Calculated properties

| Formula | Space group | Method | Result |
|---|---|---|---|
| orthorhombic magnesium silicon nitride | - | G0W0 with the Bethe-Salpeter equation (from r²SCAN) | G0W0-BSE energy of the first direct exciton 6.43 eV; computed exciton binding energy included in the optical gap 0.35 eV |
| α-AgVO3 | C2/c | G0W0 with the Bethe-Salpeter equation (from r²SCAN) | G0W0-BSE energy of the first direct exciton 2.90 eV; computed exciton binding energy included in the optical gap 0.61 eV |
| antiperovskite Li3HSe | - | G0W0 with the Bethe-Salpeter equation (from r²SCAN) | G0W0-BSE energy of the first direct exciton 5.52 eV; computed exciton binding energy included in the optical gap 0.49 eV |
| TlInCl2 | P2_1/m | G0W0 with the Wannier-Mott model (from r²SCAN) | G0W0-BSE energy of the first direct exciton 2.96 eV |
| Sc2Ge2O7 | Fd-3m | G0W0 with the Bethe-Salpeter equation (from r²SCAN) | G0W0-BSE energy of the first direct exciton 5.67 eV; computed exciton binding energy included in the optical gap 0.87 eV |
| ScAlCO | R-3m | G0W0 with the Bethe-Salpeter equation (from r²SCAN) | G0W0-BSE energy of the first direct exciton 2.66 eV; computed exciton binding energy included in the optical gap 0.19 eV |
| CaB4O7 (calcium tetraborate) | Pmn2_1 | G0W0 with the Bethe-Salpeter equation (from r²SCAN) | G0W0-BSE energy of the first direct exciton 9.74 eV; computed exciton binding energy included in the optical gap 1.29 eV |
| K2In2Al3F13 | P-1 | G0W0 with the Bethe-Salpeter equation (from r²SCAN) | G0W0-BSE energy of the first direct exciton 3.42 eV; computed exciton binding energy included in the optical gap 1.04 eV |
| MoO3 (molybdenum trioxide) | R3c | G0W0 with the Bethe-Salpeter equation (from r²SCAN) | G0W0-BSE energy of the first direct exciton 3.49 eV; computed exciton binding energy included in the optical gap 0.68 eV |
| MgBe2P2 | P-3m1 | G0W0 with the Wannier-Mott model (from r²SCAN) | G0W0-BSE energy of the first direct exciton 3.71 eV |
| KB5C | Pnma | G0W0 with the Wannier-Mott model (from r²SCAN) | G0W0-BSE energy of the first direct exciton 2.26 eV |
| Na2MgSnS4 | P2/m | G0W0 with the Wannier-Mott model (from r²SCAN) | G0W0-BSE energy of the first direct exciton 2.30 eV |